Q: What does HSE06 + SOC give for holes in AlTaO4 (C2/m)?
A: The absolute Seebeck coefficient S(T = 300 K) at doping level N = 1e+18 cm⁻³ is 702 μV/K, the absolute Seebeck coefficient S(T = 300 K) at doping level N = 1e+19 cm⁻³ is 504 μV/K, the absolute Seebeck coefficient S(T = 300 K) at doping level N = 1e+20 cm⁻³ is 309 μV/K and the absolute Seebeck coefficient S(T = 300 K) at doping level N = 1e+21 cm⁻³ is 134 μV/K.

Q: What does r2SCAN + SOC give for holes in Ca3C3Se (P-6m2, hexagonal)?
A: The absolute Seebeck coefficient S(T = 300 K) at doping level N = 1e+18 cm⁻³ is 486 μV/K, the absolute Seebeck coefficient S(T = 300 K) at doping level N = 1e+19 cm⁻³ is 294 μV/K, the absolute Seebeck coefficient S(T = 300 K) at doping level N = 1e+20 cm⁻³ is 138 μV/K and the absolute Seebeck coefficient S(T = 300 K) at doping level N = 1e+21 cm⁻³ is 39 μV/K.

Q: What does r2SCAN + SOC give for holes in TeSe2 (R-3m) (remark: The undoped crystal's own electrons and holes change the coefficient by 10 μV/K or more up to 10¹⁹ per cm³ at 300 K, up to 10²⁰ at 600 K and up to 10²⁰ at 900 K, and the second set's often at heavier doping and lower temperature too. Those values, of which some even have their sign reversed, hang on the gap, and on giving electrons and holes the same relaxation time. r2SCAN usually makes a gap too narrow. HSE06 gives these bands a gap of 0.32 eV)?
A: The absolute Seebeck coefficient S(T = 300 K) at doping level N = 1e+18 cm⁻³ is 172 μV/K, the absolute Seebeck coefficient S(T = 300 K) at doping level N = 1e+19 cm⁻³ is 376 μV/K, the absolute Seebeck coefficient S(T = 300 K) at doping level N = 1e+20 cm⁻³ is 191 μV/K and the absolute Seebeck coefficient S(T = 300 K) at doping level N = 1e+21 cm⁻³ is 44 μV/K.

Q: What does r2SCAN + SOC give for holes in Al6Ge5 (R-3c, rhombohedral) (remark: The undoped crystal's own electrons and holes change the coefficient by 10 μV/K or more up to 10¹⁸ per cm³ at 600 K and up to 10¹⁹ at 900 K, and the second set's often at heavier doping and lower temperature too. Those values, of which some even have their sign reversed, hang on the gap, and on giving electrons and holes the same relaxation time. r2SCAN usually makes a gap too narrow. HSE06 gives these bands a gap of 0.78 eV)?
A: The absolute Seebeck coefficient S(T = 300 K) at doping level N = 1e+18 cm⁻³ is 422 μV/K, the absolute Seebeck coefficient S(T = 300 K) at doping level N = 1e+19 cm⁻³ is 232 μV/K, the absolute Seebeck coefficient S(T = 300 K) at doping level N = 1e+20 cm⁻³ is 100 μV/K and the absolute Seebeck coefficient S(T = 300 K) at doping level N = 1e+21 cm⁻³ is 66 μV/K.

Q: What does HSE06 + SOC give for holes in Sr4Bi2S (Cmce, orthorhombic)?
A: The absolute Seebeck coefficient S(T = 300 K) at doping level N = 1e+18 cm⁻³ is 341 μV/K, the absolute Seebeck coefficient S(T = 300 K) at doping level N = 1e+19 cm⁻³ is 170 μV/K, the absolute Seebeck coefficient S(T = 300 K) at doping level N = 1e+20 cm⁻³ is 81 μV/K and the absolute Seebeck coefficient S(T = 300 K) at doping level N = 1e+21 cm⁻³ is 31 μV/K.

Q: What does HSE06 + SOC give for holes in AgTaO3 (P4/mbm)?
A: The absolute Seebeck coefficient S(T = 300 K) at doping level N = 1e+18 cm⁻³ is 565 μV/K, the absolute Seebeck coefficient S(T = 300 K) at doping level N = 1e+19 cm⁻³ is 369 μV/K, the absolute Seebeck coefficient S(T = 300 K) at doping level N = 1e+20 cm⁻³ is 192 μV/K and the absolute Seebeck coefficient S(T = 300 K) at doping level N = 1e+21 cm⁻³ is 128 μV/K.

Task: estimate the HSE06 + SOC result for n-type conduction in ruthenium tetracarbonyl (Ibam, orthorhombic).
Answer: absolute Seebeck coefficient S(T = 300 K) at doping level N = 1e+18 cm⁻³ -702 μV/K, absolute Seebeck coefficient S(T = 300 K) at doping level N = 1e+19 cm⁻³ -504 μV/K, absolute Seebeck coefficient S(T = 300 K) at doping level N = 1e+20 cm⁻³ -310 μV/K and absolute Seebeck coefficient S(T = 300 K) at doping level N = 1e+21 cm⁻³ -137 μV/K

Task: estimate the r2SCAN + SOC result for holes in CsAl(SO4)2 (P-3m1).
Answer: absolute Seebeck coefficient S(T = 300 K) at doping level N = 1e+18 cm⁻³ 794 μV/K, absolute Seebeck coefficient S(T = 300 K) at doping level N = 1e+19 cm⁻³ 596 μV/K, absolute Seebeck coefficient S(T = 300 K) at doping level N = 1e+20 cm⁻³ 398 μV/K and absolute Seebeck coefficient S(T = 300 K) at doping level N = 1e+21 cm⁻³ 207 μV/K

Q: What does HSE06 + SOC give for n-type conduction in Ga2SnTe (I-42d, tetragonal)?
A: The absolute Seebeck coefficient S(T = 300 K) at doping level N = 1e+18 cm⁻³ is -118 μV/K, the absolute Seebeck coefficient S(T = 300 K) at doping level N = 1e+19 cm⁻³ is -94 μV/K and the absolute Seebeck coefficient S(T = 300 K) at doping level N = 1e+20 cm⁻³ is -83 μV/K.

Task: estimate the r2SCAN + SOC result for holes in AgMg2F5 (Cmcm, orthorhombic).
Answer: absolute Seebeck coefficient S(T = 300 K) at doping level N = 1e+18 cm⁻³ 750 μV/K, absolute Seebeck coefficient S(T = 300 K) at doping level N = 1e+19 cm⁻³ 552 μV/K, absolute Seebeck coefficient S(T = 300 K) at doping level N = 1e+20 cm⁻³ 354 μV/K and absolute Seebeck coefficient S(T = 300 K) at doping level N = 1e+21 cm⁻³ 159 μV/K

Q: What does HSE06 + SOC give for holes in y-yttrium pyrosilicate (remark: The holes are so heavy that they may hop rather than move in bands, which the calculation assumes)?
A: The absolute Seebeck coefficient S(T = 300 K) at doping level N = 1e+18 cm⁻³ is 721 μV/K, the absolute Seebeck coefficient S(T = 300 K) at doping level N = 1e+19 cm⁻³ is 522 μV/K, the absolute Seebeck coefficient S(T = 300 K) at doping level N = 1e+20 cm⁻³ is 326 μV/K and the absolute Seebeck coefficient S(T = 300 K) at doping level N = 1e+21 cm⁻³ is 140 μV/K.

Task: estimate the r2SCAN + SOC result for holes in Zr2TiO6 (P4_2/mnm, tetragonal).
Answer: absolute Seebeck coefficient S(T = 300 K) at doping level N = 1e+18 cm⁻³ 582 μV/K, absolute Seebeck coefficient S(T = 300 K) at doping level N = 1e+19 cm⁻³ 385 μV/K, absolute Seebeck coefficient S(T = 300 K) at doping level N = 1e+20 cm⁻³ 196 μV/K and absolute Seebeck coefficient S(T = 300 K) at doping level N = 1e+21 cm⁻³ 55 μV/K

Task: estimate the HSE06 + SOC result for holes in AgInTeSe (Cc, monoclinic).
Answer: absolute Seebeck coefficient S(T = 300 K) at doping level N = 1e+18 cm⁻³ 400 μV/K, absolute Seebeck coefficient S(T = 300 K) at doping level N = 1e+19 cm⁻³ 226 μV/K, absolute Seebeck coefficient S(T = 300 K) at doping level N = 1e+20 cm⁻³ 110 μV/K and absolute Seebeck coefficient S(T = 300 K) at doping level N = 1e+21 cm⁻³ 40 μV/K

Task: estimate the HSE06 + SOC result for holes in layered perovskite K2MgF4 (remark: The holes are so heavy that they may hop rather than move in bands, which the calculation assumes).
Answer: absolute Seebeck coefficient S(T = 300 K) at doping level N = 1e+18 cm⁻³ 763 μV/K, absolute Seebeck coefficient S(T = 300 K) at doping level N = 1e+19 cm⁻³ 565 μV/K, absolute Seebeck coefficient S(T = 300 K) at doping level N = 1e+20 cm⁻³ 368 μV/K and absolute Seebeck coefficient S(T = 300 K) at doping level N = 1e+21 cm⁻³ 186 μV/K

Q: What does HSE06 + SOC give for n-type conduction in distorted antiperovskite Ca3AsN?
A: The absolute Seebeck coefficient S(T = 300 K) at doping level N = 1e+18 cm⁻³ is -436 μV/K, the absolute Seebeck coefficient S(T = 300 K) at doping level N = 1e+19 cm⁻³ is -248 μV/K, the absolute Seebeck coefficient S(T = 300 K) at doping level N = 1e+20 cm⁻³ is -97 μV/K and the absolute Seebeck coefficient S(T = 300 K) at doping level N = 1e+21 cm⁻³ is -23 μV/K.

Task: estimate the r2SCAN + SOC result for holes in zirconium nickel tin half-Heusler (remark: The undoped crystal's own electrons and holes change the coefficient by 10 μV/K or more up to 10¹⁸ per cm³ at 600 K and up to 10²⁰ at 900 K, and the second set's often at heavier doping and lower temperature too. Those values, of which some even have their sign reversed, hang on the gap, and on giving electrons and holes the same relaxation time. HSE06 gives these bands a gap of 0.58 eV).
Answer: absolute Seebeck coefficient S(T = 300 K) at doping level N = 1e+18 cm⁻³ 630 μV/K, absolute Seebeck coefficient S(T = 300 K) at doping level N = 1e+19 cm⁻³ 432 μV/K, absolute Seebeck coefficient S(T = 300 K) at doping level N = 1e+20 cm⁻³ 237 μV/K and absolute Seebeck coefficient S(T = 300 K) at doping level N = 1e+21 cm⁻³ 73 μV/K